{"compound": "lithium neptunium oxide LiNpO4", "space_group": "No. 166", "method": "HSE06 hybrid DFT", "theoretical band gap [eV]": 2.39}
{"compound": "RuPdAl2", "space_group": "Fm-3m", "method": "GGA-PBEsol", "electron-phonon-coupling-weighted log-average phonon energy [meV]": 19.7, "product λ⟨ω²⟩ of EPC constant and mean square phonon frequency [meV²]": 123}
{"compound": "gadolinium iridium platinum hydride Gd2IrPtH4", "space_group": "No. 38", "method": "r2SCAN meta-GGA", "remark": "the magnetic order is undecided", "magnetic moment per atom [Bohr magnetons per atom]": 1.81}
{"compound": "cesium sodium gold telluride CsNaAu2Te2", "space_group": "No. 72", "method": "vdW-DF3-opt2", "mean atomic volume [Å3/atom]": 35.1}